Calculated properties

crystal & space group & system & functional & remark & result \\
\hline
Ba2Nb2O7 & C2/m, No. 12 & - & GW (G₀W₀@PBEsol) & - & calculated lowest direct bandgap 5.763 eV \\
InBiTa2O8 & P-1, No. 2 & -1.6% biaxial strain in the (001) plane & r²SCAN+SOC & - & calculated band gap E_g 3.48 eV \\
PdTe2 & P-3m1 & - & vdW-DF2 & - & lowest zone-center optical phonon frequency (negative if imaginary) 58.47 cm-1 \\
CaLaNi2As2 & P-3m1, No. 164 & - & SevenNet-0 (machine-learned potential) & - & enthalpy of formation -0.96 eV per atom \\
MgPtRhIn & F-43m, No. 216 & - & PET-OMAD-S (machine-learned potential) & - & V/N 15.8 Å³ per atom \\
LuTi2Ga4 & I4/mmm & +3.6% uniaxial strain along [001], other dimensions held & PET-OMAD-S (machine-learned potential) & - & lowest zone-center optical phonon frequency (negative if imaginary) 45.84 cm-1 \\
WCuAl4 & P4/mmm, No. 123 & - & EAM (force field) & doubtful: it relaxed to a cell whose proportions differ from the given one's by over 8% & lowest zone-center optical phonon frequency (negative if imaginary) 72.32 cm-1 \\
RhAuCu4 & F-43m, No. 216 & - & HISS & - & bulk modulus 156 GPa \\